According to r2SCAN meta-GGA, Y$_3$Pt$_2$Sn$_3$ in Cmcm has an interband ε2 (0.5 eV) of 30, an interband ε2 (0.75 eV) of 31, an interband ε2 (1 eV) of 32, an interband ε2 (1.25 eV) of 23, an interband ε2 (1.5 eV) of 20 and an interband ε2 (2 eV) of 16.